formula; symmetry; theory; result
Sr₃CaSn₄O₁₂; Pm; r2SCAN; "mean Bader atomic volume of strontium 15.7 Å^3; mean Bader atomic volume of calcium 12.2 Å^3; mean Bader atomic volume of tin 9.6 Å^3; mean Bader atomic volume of oxygen 13.6 Å^3"
Ba2AsI; R-3m; r²SCAN+rVV10; "mean Bader atomic volume of barium 30.6 Å^3; mean Bader atomic volume of arsenic 48.1 Å^3; mean Bader atomic volume of iodine 55.7 Å^3"
MnAu6Zn2; C2/m; r2SCAN; "mean Bader atomic volume of manganese 11.2 Å^3; mean Bader atomic volume of gold 19.3 Å^3; mean Bader atomic volume of zinc 12.1 Å^3"
Cs₄BaSn₃Se₉; R3; r²SCAN+rVV10; "mean Bader atomic volume of cesium 40.1 Å^3; mean Bader atomic volume of barium 28.4 Å^3; mean Bader atomic volume of tin 21.4 Å^3; mean Bader atomic volume of selenium 40.1 Å^3"
Rh₂Te; Pnma; r2SCAN; "mean Bader atomic volume of rhodium 16.4 Å^3; mean Bader atomic volume of tellurium 17.7 Å^3"
VCoP; Pnma; r2SCAN; "mean Bader atomic volume of vanadium 9.3 Å^3; mean Bader atomic volume of cobalt 10.5 Å^3; mean Bader atomic volume of phosphorus 14.3 Å^3"
SrGaBi; Pnma; r²SCAN+rVV10; "mean Bader atomic volume of strontium 21.3 Å^3; mean Bader atomic volume of gallium 25.3 Å^3; mean Bader atomic volume of bismuth 48.5 Å^3"
Ho3AlC; Pm-3m; r2SCAN; "mean Bader atomic volume of holmium 18.3 Å^3; mean Bader atomic volume of aluminum 40.8 Å^3; mean Bader atomic volume of carbon 17.5 Å^3"